Relaxed structures from a DFT study of Sn on Si's site next to a vacancy of Si in SiO2 (P3221)

They can include metastable forms and reference structures, such as a clean host or a free molecule. Learned potentials proposed many of the starting structures, and made any amorphous part.

A periodic cell (O96Si46Sn), relaxed in HSE06:
143
Lattice="-12.4556 4.3147 0 -2.4911 -12.9442 0 7.4733 4.3147 10.9336" pbc="T T T"
Si -3.6 -6.486 0.083
Si -1.214 -2.044 0.066
Sn -13.22 -6.695 0.637
O -4.734 -10.304 0.713
O -9.768 -1.783 0.668
O -4.685 -1.811 0.709
O -7.217 2.43 0.711
O -12.23 2.524 0.73
O -7.275 -6.025 0.782
O -2.265 -6.058 0.884
O -7.229 -2.395 1.034
O -4.785 -6.799 1.131
O -9.893 -6.578 1.072
O -12.224 -2.581 1.124
O -4.703 1.841 1.071
O -9.746 1.852 1.093
O -2.227 -2.527 1.229
O -10.759 -5.467 1.372
O -2.42 -11.295 1.519
Si -8.641 -2.16 1.751
Si -11.163 2.035 1.834
Si -6.118 2.022 1.805
Si -6.191 -6.552 1.861
Si -1.155 -6.621 1.904
Si -3.687 -2.305 1.87
Si -3.862 -10.815 1.969
O -12.228 -7.758 2.014
O -1.655 -8.022 2.546
O -6.702 -7.929 2.52
O -4.177 -3.703 2.508
O -9.032 -3.539 2.494
O -11.617 0.634 2.497
O -6.515 0.635 2.523
O -2.091 0.845 2.605
O -10.896 -5.37 2.768
O -8.529 -1.006 2.865
O -6.051 3.189 2.91
O -6.062 -5.438 3.017
O -3.685 -1.19 3.031
O 1.389 -1.176 3.002
O -3.715 -9.623 3.05
O -0.928 -5.537 3.075
Si -10.14 4.411 3.399
Si -7.612 -8.663 3.631
Si -9.937 -4.242 3.6
Si -7.555 0.043 3.608
Si -2.644 -8.609 3.692
Si -0.018 -4.355 3.689
Si -5.118 -4.31 3.67
Si -2.815 -0.03 3.727
O -8.466 1.217 4.211
O -6.026 -3.141 4.299
O 1.482 1.116 4.325
O -8.563 -7.609 4.38
O -3.477 -7.412 4.359
O -0.975 -3.256 4.376
O -10.841 -3.196 4.429
O -8.98 3.764 4.395
O -3.778 0.936 4.577
O -9.071 -5.063 4.66
O -1.721 -0.723 4.681
O -4.175 3.558 4.71
O -1.719 -9.336 4.794
O -4.223 -4.954 4.844
O 0.981 -4.987 4.796
O -6.741 -0.673 4.798
Si -8.661 2.415 5.273
Si -8.656 -6.408 5.443
Si -1.236 -2.06 5.428
Si -3.685 -6.315 5.516
Si -6.198 -2.035 5.46
Si -3.772 2.236 5.531
Si 1.291 2.231 5.457
Si 1.392 -6.35 5.558
O -7.227 -6.169 6.137
O -2.296 2.513 6.117
O -2.282 -5.994 6.229
O -4.805 -1.738 6.212
O 0.106 -1.689 6.212
O -7.334 2.5 6.211
O 2.677 2.527 6.225
O 2.601 -2.319 6.283
O 2.723 -6.07 6.434
O 0.2 -6.813 6.544
O -7.255 -2.591 6.535
O -2.334 -2.543 6.501
O 0.195 1.7 6.51
O -4.747 -6.889 6.592
O -7.26 6.185 6.566
O -4.815 1.932 6.714
Si 1.281 -2.166 7.188
Si -1.214 2.026 7.205
Si -6.187 -6.632 7.277
Si -1.188 -6.488 7.301
Si -3.717 -2.28 7.273
Si 3.791 2.107 7.313
Si -8.558 -2.294 7.426
Si -6.277 2.084 7.376
O -4.187 -3.674 7.913
O -1.765 0.681 7.89
O -1.726 -7.823 8.015
O 0.849 -3.52 7.967
O 3.386 0.737 8.049
O -4.223 4.97 7.999
O -9.043 -3.69 8.067
O -6.592 0.715 8.179
O 1.5 -1.058 8.325
O -1.005 3.172 8.313
O -6.05 -5.47 8.379
O -0.993 -5.322 8.398
O -6.21 3.291 8.447
O 3.924 3.274 8.416
O -3.518 -1.186 8.453
O -8.183 -1.277 8.623
Si -4.983 -4.475 9.063
Si -0.075 -4.209 9.105
Si 2.498 -0.084 9.111
Si -2.63 0.014 9.061
Si -0.049 4.221 9.069
Si -5.187 4.328 9.129
Si 2.391 -8.607 9.157
Si -7.266 -0.166 9.382
O 1.495 -7.418 9.773
O -3.575 1.094 9.788
O -6.071 5.464 9.849
O -3.919 -5.301 9.937
O -1.03 -3.138 9.879
O -5.781 -3.478 10.01
O 1.567 0.894 9.974
O 1.041 3.464 9.977
O -1.008 5.086 10.021
O 3.465 -0.935 10.072
O 0.863 -4.906 10.213
O 4.161 -3.496 10.156
O -1.589 -0.566 10.157
O -4.266 3.588 10.231
O 5.713 3.633 10.342
O -6.199 -0.775 10.46
Si 1.344 -6.279 10.906
Si -1.172 -1.908 10.915
Si -3.723 2.239 10.917
Si 1.403 2.2 10.891
Si -1.135 6.414 10.918

A periodic cell (O96Si46Sn), relaxed in HSE06:
143
Lattice="-12.4556 4.3147 0 -2.4911 -12.9442 0 7.4733 4.3147 10.9336" pbc="T T T"
Si -3.595 -6.584 0.047
Si -1.229 -2.008 0.037
O -4.778 -10.319 0.731
Sn -13.133 -6.721 0.674
O -9.819 -1.773 0.687
O -4.74 -1.726 0.744
O -12.256 2.538 0.729
O -7.36 -6.025 0.834
O -7.285 2.574 0.76
O -2.34 -6.034 0.904
O -4.855 -6.81 1.026
O -9.988 -6.561 1.036
O -7.277 -2.381 0.959
O -9.781 1.816 1.01
O -4.774 1.845 1.013
O -12.29 -2.55 1.082
O -2.265 -2.485 1.177
O -2.402 -11.232 1.447
O -10.844 -5.447 1.357
Si -8.661 -2.161 1.728
Si -6.213 -6.559 1.839
Si -11.169 2.02 1.798
Si -6.16 2.065 1.792
Si -3.846 -10.82 1.946
Si -1.202 -6.598 1.895
Si -3.705 -2.264 1.855
O -12.207 -7.738 2.114
O -1.677 -8.012 2.526
O -6.689 -7.935 2.526
O -4.175 -3.68 2.465
O -9.04 -3.549 2.469
O -11.634 0.623 2.466
O -6.582 0.666 2.469
O -2.018 0.808 2.586
O -10.948 -5.334 2.754
O -8.525 -1.032 2.864
O -6.029 3.182 2.937
O -3.716 -9.638 3.044
O -6.019 -5.452 2.99
O -3.674 -1.175 3.039
O 1.423 -1.213 2.982
O -0.958 -5.526 3.071
Si -10.14 4.375 3.446
Si -7.62 -8.639 3.64
Si -5.082 -4.317 3.637
Si -9.97 -4.213 3.581
Si -7.557 0.035 3.589
Si -2.637 -8.63 3.68
Si -0.049 -4.333 3.667
Si -2.805 -0.004 3.714
O -8.478 1.176 4.241
O -8.602 -7.572 4.331
O -5.999 -3.163 4.278
O -1.014 -3.215 4.315
O -3.464 -7.449 4.382
O -10.854 -3.136 4.393
O 1.435 1.026 4.392
O -8.976 3.731 4.431
O -3.784 1.008 4.492
O -1.68 -9.375 4.741
O -9.145 -5.047 4.662
O -6.681 -0.676 4.74
O -1.759 -0.686 4.728
O -4.161 -4.958 4.792
O 0.932 -4.946 4.803
O -4.212 3.617 4.766
Si -8.656 2.38 5.3
Si -8.697 -6.396 5.421
Si -1.255 -2.052 5.409
Si -6.182 -2.046 5.424
Si -3.674 -6.318 5.505
Si 1.376 -6.312 5.545
Si 1.289 2.208 5.463
Si -3.785 2.257 5.511
O -7.256 -6.153 6.085
O -2.302 2.514 6.079
O -2.283 -6.017 6.248
O -4.808 -1.768 6.217
O 0.112 -1.712 6.161
O -7.321 2.467 6.221
O 2.684 2.498 6.213
O 2.611 -2.332 6.323
O 2.713 -6.023 6.413
O 0.204 -6.801 6.544
O -7.282 -2.587 6.46
O -2.328 -2.559 6.496
O -4.771 -6.839 6.567
O 0.192 1.765 6.551
O -7.265 6.166 6.567
O -4.803 1.891 6.7
Si -6.214 -6.575 7.238
Si 1.266 -2.138 7.18
Si -1.236 2.089 7.202
Si -1.178 -6.48 7.321
Si -3.704 -2.276 7.278
Si 3.789 2.11 7.321
Si -8.56 -2.278 7.38
Si -6.254 2.077 7.383
O -1.752 0.753 7.927
O -9.058 -3.666 8.021
O -4.145 -3.65 7.974
O 0.843 -3.463 8.007
O -4.217 5.036 7.997
O -1.682 -7.802 8.082
O 3.386 0.771 8.111
O -6.571 0.734 8.224
O -6.104 -5.366 8.295
O 1.442 -0.963 8.259
O -1.082 3.298 8.256
O -0.983 -5.29 8.389
O -3.5 -1.141 8.413
O -6.171 3.316 8.413
O 3.927 3.304 8.39
O -8.13 -1.293 8.584
Si 2.387 -8.573 9.125
Si -4.93 -4.555 9.051
Si -0.089 -4.176 9.119
Si 2.542 -0.162 9.108
Si -2.642 0.056 9.059
Si 0.023 4.145 9.066
Si -5.182 4.371 9.11
Si -7.188 -0.235 9.386
O 1.488 -7.385 9.743
O -3.898 -5.613 9.693
O 1.108 3.152 9.714
O 3.536 -1.187 9.844
O -3.605 1.126 9.777
O -6.088 5.493 9.825
O -1.068 -3.12 9.889
O 0.851 -4.874 10.224
O -5.583 -3.685 10.201
O -1.617 -0.537 10.166
O 1.738 0.669 10.219
O -4.264 3.635 10.218
O 4.268 -3.667 10.3
O 5.723 3.676 10.307
O -0.741 4.897 10.26
O -6.057 -0.904 10.353
Si 1.314 -6.267 10.894
Si -1.226 -1.888 10.921
Si 1.429 2.098 10.878
Si -3.76 2.271 10.905
Si -1.097 6.328 10.904

A periodic cell (O96Si46Sn), relaxed in DD-r2SCAN (41.7% exact exchange):
143
Lattice="-12.2604 4.2471 0 -2.4521 -12.7414 0 7.3562 4.2471 10.7833" pbc="T T T"
Si -3.532 -6.34 0.067
Si -1.172 -1.988 0.057
Sn -12.957 -6.547 0.626
O -4.555 -1.784 0.642
O -9.559 -1.741 0.607
O -7.043 2.361 0.643
O -4.608 -10.155 0.655
O -7.157 -5.932 0.747
O -11.979 2.482 0.672
O -2.187 -5.953 0.842
O -4.684 -6.695 1.122
O -9.756 -6.449 1.065
O -11.981 -2.533 1.136
O -7.058 -2.374 1.062
O -9.533 1.802 1.127
O -4.572 1.798 1.098
O -2.139 -2.485 1.237
O -10.666 -5.408 1.328
O -2.316 -11.054 1.549
Si -8.489 -2.159 1.716
Si -6.094 -6.475 1.822
Si -3.609 -2.286 1.827
Si -6.004 1.948 1.776
Si -10.966 1.987 1.807
Si -3.783 -10.657 1.931
Si -1.121 -6.535 1.878
O -12.015 -7.674 1.953
O -6.621 -7.853 2.43
O -4.136 -3.673 2.424
O -8.928 -3.546 2.384
O -11.457 0.6 2.438
O -1.652 -7.928 2.479
O -6.444 0.567 2.45
O -2.031 0.779 2.517
O -10.808 -5.286 2.704
O -8.418 -1.061 2.872
O -5.969 3.079 2.905
O -3.716 -9.486 3.028
O -5.985 -5.395 2.996
O -3.643 -1.198 2.998
O 1.362 -1.172 2.975
O -0.927 -5.485 3.068
Si -9.974 4.343 3.341
Si -9.834 -4.175 3.515
Si -7.513 -8.534 3.571
Si -2.643 -8.47 3.631
Si -0.045 -4.279 3.641
Si -5.062 -4.242 3.602
Si -7.462 0.021 3.561
Si -2.788 -0.023 3.656
O -8.363 1.203 4.125
O -5.965 -3.066 4.193
O 1.462 1.137 4.229
O -8.45 -7.452 4.266
O -3.452 -7.251 4.255
O -1.002 -3.17 4.278
O -10.698 -3.09 4.306
O -3.738 0.992 4.437
O -8.833 3.724 4.35
O -8.988 -4.96 4.599
O -1.736 -0.671 4.666
O -4.118 3.568 4.686
O -1.735 -9.162 4.751
O 0.945 -4.854 4.767
O -4.167 -4.824 4.791
O -6.644 -0.633 4.767
Si -8.496 2.383 5.2
Si -8.512 -6.287 5.351
Si -3.614 -6.18 5.428
Si -6.075 -1.994 5.377
Si -1.202 -2.003 5.357
Si -3.679 2.236 5.441
Si 1.292 2.221 5.373
Si 1.392 -6.221 5.471
O -7.077 -6.049 6.007
O -2.19 2.474 5.978
O -2.196 -5.889 6.095
O -4.656 -1.721 6.059
O 0.175 -1.656 6.063
O -7.138 2.448 6.068
O 2.691 2.526 6.085
O 2.631 -2.281 6.262
O -9.516 -1.725 6.296
O -4.633 -6.756 6.525
O 0.251 -6.707 6.484
O -7.068 -2.561 6.489
O -2.222 -2.498 6.483
O 0.259 1.664 6.46
O -7.095 6.08 6.504
O -4.66 1.903 6.652
Si 1.275 -2.161 7.091
Si -1.17 1.959 7.096
Si -6.084 -6.531 7.167
Si -1.157 -6.416 7.188
Si -3.639 -2.266 7.17
Si 3.745 2.054 7.195
Si -8.397 -2.277 7.324
Si -6.136 2.023 7.259
O -1.77 0.618 7.717
O -1.722 -7.765 7.824
O -4.144 -3.656 7.757
O 0.789 -3.515 7.81
O 3.288 0.671 7.845
O -4.184 4.867 7.837
O -8.928 -3.664 7.916
O -6.465 0.647 8.013
O -1.004 3.053 8.247
O -5.979 -5.416 8.304
O -1.012 -5.301 8.327
O 1.439 -1.106 8.272
O 3.847 3.164 8.343
O -3.509 -1.197 8.369
O -6.123 3.196 8.354
O -8.059 -1.288 8.538
Si -4.945 -4.376 8.941
Si -2.627 0.02 8.916
Si -0.091 4.169 8.929
Si 2.333 -8.477 9.027
Si -0.112 -4.156 8.978
Si 2.42 -0.066 8.966
Si -5.127 4.267 8.991
Si -7.148 -0.157 9.246
O 1.443 -7.278 9.599
O -3.543 1.127 9.605
O -1.054 -3.065 9.712
O 1.499 0.981 9.732
O -6.002 5.419 9.669
O -5.726 -3.321 9.815
O -1.064 5.106 9.767
O -3.9 -5.109 9.894
O 4.092 -3.37 9.938
O 0.968 3.519 9.93
O 3.382 -0.825 9.987
O -1.597 -0.515 10.027
O 0.824 -4.801 10.103
O -4.212 3.584 10.117
O 5.622 3.621 10.228
O -6.101 -0.699 10.354
Si 1.39 2.214 10.733
Si 1.336 -6.17 10.75
Si -1.17 -1.854 10.752
Si -3.648 2.237 10.757
Si -1.11 6.352 10.762
